Calculated properties

HSE12s gives the Rh_Si defect in tetragonal Hf3Si2 [P4/mbm] (site fraction 1/12) a density of electronic states g(E) within roughly 0.4 eV on either side of the Fermi level of 0.562 states/eV per atom. r²SCAN predicts that the Fe_Ir defect in trigonal SrIr2O6 [P-31m] (site fraction 1/6) (remark: doubtful) has a density of electronic states g(E) within roughly 0.4 eV on either side of the Fermi level of 0.433 states/eV per atom, a spin polarization near EF of -18.97 % and a largest local magnetic moment (spin contribution) of 1.964 Bohr magnetons. r²SCAN gives a neutral Zn-on-Pt antisite in Pt2Cu5Zn [Pbam] (32-atom cell) a density of electronic states g(E) within roughly 0.4 eV on either side of the Fermi level of 0.235 states/eV per atom. SG4 gives the Va_Zr^{0} defect (site 3 of 3) in monoclinic YZr5N6 [C2/m] (periodic cell with 36 atoms) a density of electronic states g(E) within roughly 0.4 eV on either side of the Fermi level of 0.250 states/eV per atom. r2SCAN+SOC predicts that trigonal CuMo15N16 [P3m1] has a density of electronic states g(E) within roughly 0.4 eV on either side of the Fermi level of 0.401 states/eV per atom. r²SCAN gives the Va_Rh^{0} defect (10-fold site) in tetragonal Rh5Sn7 [I4mm] (periodic cell with 36 atoms) a density of electronic states g(E) within roughly 0.4 eV on either side of the Fermi level of 0.395 states/eV per atom. LAK predicts that monoclinic Mo2S3 [P2_1/m] has a density of electronic states g(E) within roughly 0.4 eV on either side of the Fermi level of 0.362 states/eV per atom. r²SCAN predicts that the Va_Mg^{0} defect in tetragonal MgSc2Ge2 [P4/mbm] (periodic cell with 30 atoms) has a density of electronic states g(E) within roughly 0.4 eV on either side of the Fermi level of 0.406 states/eV per atom. GGA-PBEsol gives rhombohedral Ce2Fe12Co5 [R-3m] (remark: doubtful) a density of electronic states g(E) within roughly 0.4 eV on either side of the Fermi level of 1.410 states/eV per atom, a spin polarization near EF of -25.26 % and a largest local magnetic moment (spin contribution) of 2.183 Bohr magnetons. LDA gives the Al_Mo^{0} defect (14-fold site) in rhombohedral TiNb2Mo4Al [R-3m] (periodic cell with 32 atoms) a density of electronic states g(E) within roughly 0.4 eV on either side of the Fermi level of 0.988 states/eV per atom. GGA-PBEsol gives the Va_Ti^{0} defect in trigonal TiSi3TaC5 [P3m1] (periodic cell with 40 atoms) a density of electronic states g(E) within roughly 0.4 eV on either side of the Fermi level of 0.214 states/eV per atom. HSE predicts that a neutral Ni-on-Ga antisite in Fe6NiGaN2 [Fm-3m] (40-atom cell) (remark: doubtful: the cells may be in different spin or electronic states, so their differences needn't come from the stated change) has a density of electronic states g(E) within roughly 0.4 eV on either side of the Fermi level of 0.244 states/eV per atom, a spin polarization near EF of -66.21 %, a total spin magnetic moment of the cell of 69.66 Bohr magnetons and a largest local magnetic moment (spin contribution) of 2.912 Bohr magnetons. HSE gives a neutral Mg-on-In antisite in SrMg2InGe [I4mm] (25-atom cell) a density of electronic states g(E) within roughly 0.4 eV on either side of the Fermi level of 0.224 states/eV per atom. r²SCAN predicts that tetragonal Pt4CuAg [I-4m2] (remark: doubtful) has a density of electronic states g(E) within roughly 0.4 eV on either side of the Fermi level of 0.353 states/eV per atom. GGA-PBEsol predicts that the Va_Al^{0} defect (next to 6 Al, 6 Ni and 2 Pt) in tetragonal PtNi3Al4 [I4/mmm] (periodic cell with 32 atoms) has a density of electronic states g(E) within roughly 0.4 eV on either side of the Fermi level of 0.459 states/eV per atom. GGA-PBEsol predicts that Sn substituting for Ge in SrAuCuGe2 [I-4m2] (1 in 10) has a density of electronic states g(E) within roughly 0.4 eV on either side of the Fermi level of 0.329 states/eV per atom. r²SCAN gives a neutral Zn-on-Nb antisite in Ti4Nb4Zn [I4/mmm] (27-atom cell) a density of electronic states g(E) within roughly 0.4 eV on either side of the Fermi level of 1.131 states/eV per atom. GGA-PBEsol gives orthorhombic Y8O3N3 [C222] (remark: doubtful: it relaxed to a cell whose proportions differ from the given one's by over 8%) a density of electronic states g(E) within roughly 0.4 eV on either side of the Fermi level of 0.509 states/eV per atom and a mixing energy relative to Y4N3 and Y4O3 in the I4/mmm structure of -22.58 meV per atom. LDA predicts that orthorhombic CaAu [Cmcm] has a density of electronic states g(E) within roughly 0.4 eV on either side of the Fermi level of 0.519 states/eV per atom. r2SCAN+SOC gives trigonal Au2In3 [P-3m1] a density of electronic states g(E) within roughly 0.4 eV on either side of the Fermi level of 0.352 states/eV per atom. GGA-PBEsol predicts that Sr2Zn4In3Ge [C222] has a density of electronic states g(E) within roughly 0.4 eV on either side of the Fermi level of 0.356 states/eV per atom. r²SCAN predicts that orthorhombic Fe5Pt3 [Cmmm] has a density of electronic states g(E) within roughly 0.4 eV on either side of the Fermi level of 0.661 states/eV per atom, a spin polarization near EF of -60.15 % and a largest local magnetic moment (spin contribution) of 3.205 Bohr magnetons. HSE gives Hf5Ti5Ge6 [Amm2] a density of electronic states g(E) within roughly 0.4 eV on either side of the Fermi level of 0.392 states/eV per atom. SCAN predicts that C40 TaSi2 has a density of electronic states g(E) within roughly 0.4 eV on either side of the Fermi level of 0.283 states/eV per atom. r²SCAN predicts that Ni substituting for Ru (site 4 of 4) in Ru2Co3 [P3m1] (8.33% Ni) has a density of electronic states g(E) within roughly 0.4 eV on either side of the Fermi level of 0.953 states/eV per atom, a spin polarization near EF of -29.78 %, a total spin magnetic moment of the cell of 30.51 Bohr magnetons and a largest local magnetic moment (spin contribution) of 1.926 Bohr magnetons. r2SCAN+SOC gives the In_Zn defect in trigonal Mg3Y3AgCuZn [P3] (site fraction 1/6) a density of electronic states g(E) within roughly 0.4 eV on either side of the Fermi level of 0.765 states/eV per atom. HSE12 gives Sc substituting for Hf in full-Heusler HfNi2Sn [Fm-3m] (1 in 8) a density of electronic states g(E) within roughly 0.4 eV on either side of the Fermi level of 0.286 states/eV per atom. BEEF-vdW predicts that the In_Ga defect (12-fold site) in hexagonal IrGa2 [P-62m] (site fraction 1/18) has a density of electronic states g(E) within roughly 0.4 eV on either side of the Fermi level of 0.327 states/eV per atom. optB88-vdW predicts that Si substituting for Se (site 2 of 2) in NbSe2 [P63/mmc] (1 in 32) has a density of electronic states g(E) within roughly 0.4 eV on either side of the Fermi level of 0.581 states/eV per atom. GGA-PBEsol predicts that the Va_Y^{0} defect (next to 3 Sn, 3 Te and 2 Y) in hexagonal Y10Sn3Te3 [P-62m] (periodic cell with 32 atoms) has a density of electronic states g(E) within roughly 0.4 eV on either side of the Fermi level of 0.739 states/eV per atom. r2SCAN+rVV10 gives the Bi_As^{0} defect in tetragonal Ca2BiAs [P4/mmm] (periodic cell with 32 atoms) a density of electronic states g(E) within roughly 0.4 eV on either side of the Fermi level of 0.342 states/eV per atom. GGA-PBEsol gives a neutral Ge-on-Te antisite (site 1 of 2) in Y8GaGe3Te4 [R-3m] (32-atom cell) a density of electronic states g(E) within roughly 0.4 eV on either side of the Fermi level of 0.463 states/eV per atom.